Calculated properties

formula; system; theory; remark; adiabatic electron affinity (EA_a) [eV]; VDE of the anion [eV]
gaseous Nb(NMe2)3; name: tris(dimethylamido)niobium; r2SCAN-D4//ωB97X-D3(BJ); "not checked against measurements; a ground state's spin is unsure"; 0.23; 1.10